Computed values

- monoclinic Bi2TeSSe (Pm, #6): HSE06@PBE computed energy gap 0.73 eV
- tetragonal SrTiO3 (I4/mcm), (100) surface, 5.6 Å film: PBE electron affinity χ 2.40 eV [lab value: SrTiO3 (Pm-3m): electron affinity 3.9 eV]